Computed values

TaMoWC3 in P-6, hexagonal was studied in r2SCAN, where its minimum optical phonon frequency ω_min at the Γ point (imaginary modes negative) equals 153.0 cm^-1.
Within PET-MAD-S 1.6+D3(BJ) (machine-learned potential), SnCuLa3Se7 in P6_3, hexagonal (-4.5% uniaxial strain along [11-20], other dimensions held) (remark: doubtful) is found to have a minimum optical phonon frequency ω_min at the Γ point (imaginary modes negative) of 19.03 cm^-1.
Ag7Ir in Fm-3m, cubic (+1.5% biaxial strain in the (001) plane) was studied in PBEsol, where its density of states within about 0.2 eV of the Fermi energy equals 0.409 states/eV per atom, its energy difference ΔE with respect to the unstrained lattice equals 2.287 meV atom⁻¹ and its ⟨σ_∥⟩ (tension positive) equals 1.417 GPa.
Within r2SCAN+SOC, InPdHf in P6_3/mmc, hexagonal is found to have a density of states within about 0.2 eV of the Fermi energy of 0.495 states/eV per atom.
ordered YTe0.75Se1.25 in Fmm2, orthorhombic was studied in PBEsol, where its density of states within about 0.4 eV of the Fermi energy equals 0.180 states/eV per atom and its highest zone-center phonon frequency of the computed cell equals 199.1 cm^-1.
BiTaLi2O6 in R3, rhombohedral was studied in r2SCAN+rVV10, where its heat of formation equals -2.17 eV per atom.
AuCd-type IrMo (-1% biaxial strain in the (001) plane) was studied in HSEsol+SOC, where its calculated band gap E_g equals 0.00 eV. When unstrained IrMo (Pmma) is measured, the band gap is 0 eV (a metal, no gap).
TiZnLu2O6 in R-3, rhombohedral was studied in r2SCAN, where its minimum optical phonon frequency ω_min at the Γ point (imaginary modes negative) equals 108.2 cm^-1, its orientationally averaged electronic relative permittivity ε_r,∞ equals 4.785, its long-wavelength index of refraction (isotropic average) equals 2.187 and its birefringence n_∥ − n_⊥ relative to the optic axis equals 0.022.
ordered Mg0.75Hg0.25O in P3m1, trigonal was studied in r2SCAN (remark: without LO-TO splitting), where its highest-frequency Γ mode without LO–TO splitting equals 666 cm^-1.
Within PET-OMat-S (machine-learned potential), LaAgGa2Al in I-4m2 (remark: without LO-TO splitting) is found to have a highest-frequency Γ mode without LO–TO splitting of 248 cm^-1.
ordered In0.5Al0.5Sb0.25As0.75 in P-4m2, tetragonal (+0.75% uniaxial strain along [001]) was studied in HSE06, where its minimum optical phonon frequency ω_min at the Γ point (imaginary modes negative) equals 41.79 cm^-1.
ordered La2Sc2Se0.5S0.5 in C2/m, monoclinic was studied in r2SCAN+rVV10, where its density of states within about 0.2 eV of the Fermi energy equals 1.704 states/eV per atom.
Within PBEsol, Al3As2Sb in Cmc2_1, orthorhombic is found to have a m_h* (harmonic average over directions) of 0.263 m_e, a G_Hill of 33.86 GPa, a VRH Young's modulus of 86.51 GPa, a polycrystalline Poisson's ratio ν (Hill average) of 0.278 and a H_V (empirical estimate) of 5.113 GPa.
Within HISS, B4N2PAs in P3m1, trigonal (at 6 GPa) is found to have a volume per atom of 8.8 Å³/atom.
Within HSE06, copper germanium telluride in Imm2, orthorhombic (+1% biaxial strain in the (010) plane) is found to have a volume per atom of 27.4 Å³/atom.
Within LDA, PtSn3S3Se5 in P3m1, trigonal (remark: doubtful: the gap is so narrow that the bands may be inverted) is found to have an average electron effective mass of 0.44 m_e.